## monoclinic ZrO2, nitrogen at the oxygen position next to nitrogen at the oxygen position (N_{O}–N_{O}), charge +2, spin 1, on the O site with 3 Zr at a mean 2.09 Å and the O site with 3 Zr at a mean 2.09 Å, about C1 symmetry, nucleus: Zr with 5 O at 2.03 to 2.17 Å and 2 N at 2.23 to 2.38 Å, 2.23 Å from the atom with the most spin
HSE06 hybrid DFT results
remark: the ground state is unsure; the isotropic part is numerically unsure by about 3 MHz; the isotropic part lacks core polarization
A(⁹¹Zr) principal value (smallest in magnitude): 4.06 MHz
intermediate-magnitude principal value of the ⁹¹Zr hyperfine tensor: 18.7 MHz
largest-magnitude principal value of the ⁹¹Zr hyperfine tensor: 19.9 MHz

## an extra Pt atom in amorphous TaB2, relaxed from the largest voids, mean over sites
r2SCAN meta-GGA results
remark: a learned potential made the glass
Bader charge of Pt at the saddle point of the lowest-barrier hop: -0.90 e
volume assigned to platinum by Bader partitioning at the transition state of the lowest-activation-energy hop: 17.8 Å3
atomic magnetic moment of Pt at the saddle of the minimum-barrier hop: 0 Bohr magnetons
distance from Pt to its nearest atom at the easiest hop's saddle: 2.05 Å

## amorphous In-Ga-Zn oxide (In:Ga:Zn = 3:1:2), Ga atom (bonded to 4 O; 3.74 Å from the defect) at an O vacancy holding two H (charge 0; as two H on metals; the missing O was bonded to 2 In, 1 Ga and 1 Zn; nearest metals In at 2.0 Å, In at 2.2 Å, Ga at 2.3 Å, Zn at 2.8 Å and Ga at 3.3 Å)
HSE06 on r²SCAN geometries results
remark: such values missed their lab check; a learned potential made the glass; includes a lasting rearrangement of the glass
nuclear quadrupole coupling constant C_Q of ⁷¹Ga: -10.4 MHz

## gas-phase dissociative ionization e⁻ + CoCp(CO)(OH2) → Co(CO)(OH2) + Cp⁺ + 2 e⁻
PBE0-D3(BJ)//ωB97X-D3(BJ) results
remark: not checked against measurements; a ground state's spin is unsure
thermochemical threshold at 0 K: 11.28 eV